PBE+D3(BJ) gives Mo3TaS8 (space group Imm2, orthorhombic) (uniaxially strained by -1% along [010]) a maximum first-shell bond length around molybdenum of 2.409 Å and an average strain perpendicular to the loading direction of 0.038 %. rVV10 gives molybdenum(VI) oxide-II (uniaxially strained by +0.8% along [010]) a maximum first-shell bond length around molybdenum of 1.967 Å and an average strain perpendicular to the loading direction of -0.391 %. r²SCAN+D3(BJ) predicts that WMo2NbSe8 (space group Pmm2, orthorhombic) (biaxial ε_∥ = -0.75%, (010) plane) has a maximum first-shell bond length around molybdenum of 2.534 Å and a strain component in the direction normal to (010) of 0.328 %. r²SCAN+D3(BJ) predicts that ordered MoS0.25Se1.75 (space group Pm, monoclinic) (uniaxially strained by -2% along [100]) has a maximum first-shell bond length around molybdenum of 2.530 Å and an average strain perpendicular to the loading direction of 0.412 %.